Simulation summary

InAl5N5Sb in Cm
functional: DFT-r2SCAN
⟨d_NN⟩ (N site, 4-fold coordination): 2.001 Å

In3Al2NSb4 in C2
functional: DFT-r2SCAN
⟨d_NN⟩ (N site, 4-fold coordination): 2.090 Å

InAl2N2Sb in Cm
functional: DFT-r2SCAN
⟨d_NN⟩ (N site, 4-fold coordination): 2.088 Å

In5N3As2 in C2
functional: DFT-r2SCAN
⟨d_NN⟩ (N site, 4-fold coordination): 2.204 Å

In8Al2N8BiSb in Pm
functional: DFT-r2SCAN
⟨d_NN⟩ (N site, 4-fold coordination): 2.180 Å

InGaNAs in Pm
functional: DFT-r2SCAN
⟨d_NN⟩ (N site, 4-fold coordination): 2.169 Å

Ga2Al4N3As3 in Cm
functional: DFT-r2SCAN
⟨d_NN⟩ (N site, 4-fold coordination): 2.043 Å